Compound, System, Method, Remark, "Isotropic Ta-181 hyperfine coupling constant of the atom with the largest spin density, charge state -3 [MHz]"
Ta_Hf near the a-HfO2/a-SiO2 interface, "0.1 Å from interface 2 in a-HfO2, coordinated by 7 O", DFT-HSE06, one site in one model; this method missed its lab check, 86.9